Calculated properties

Ga3AlP3N in Pmm2 was studied in HSE06 (remark: without LO-TO splitting), where its highest Γ-point phonon frequency equals 546 cm⁻¹.
Au2AgZn in P4/mmm, no. 123 was studied in r2SCAN, where its DOS near EF (about ±0.2 eV) equals 0.253 states/eV per atom, its Fermi-surface average of vF equals 12.06 10⁵ m/s, its direction-averaged Drude plasma frequency equals 8.616 eV, its intraband plasma energy for polarisation parallel to the basal plane equals 8.955 eV, its c-axis Drude plasma frequency equals 7.893 eV and its product of resistivity and electron mean free path, averaged over directions equals 9.066 10⁻¹⁶ Ω m².
Within r2SCAN, NdCuP2 in I-4m2, no. 119 is found to have a DOS near EF (about ±0.2 eV) of 0.602 states/eV per atom, a Fermi-surface average of vF of 2.093 10⁵ m/s, a spin polarisation in the vicinity of the Fermi level of 70.08 % and a highest spin moment of any atom of 2.807 μ_B.
Within HSE06, NbZrCN in R3m, no. 160 (using the VZrCN cell parameters) (remark: without LO-TO splitting) is found to have a highest Γ-point phonon frequency of 728 cm⁻¹.
Within r2SCAN, TiTaNbC3 in P-3m1, no. 164 is found to have a DOS near EF (about ±0.4 eV) of 0.306 states/eV per atom.
CaAu2AgZn2 in P-3m1, no. 164 was studied in SevenNet-l3i5 (machine-learned potential), where its volume equals 20 Å³/atom.
Within optB86b-vdW, Ta6NiPt3 in Amm2, no. 38 is found to have a DOS near EF (about ±0.2 eV) of 0.774 states/eV per atom.
Within PBEsol, SnSSe in I4_1md, no. 109 (+1% strain applied along the [110] axis) is found to have a volume of 25 Å³/atom.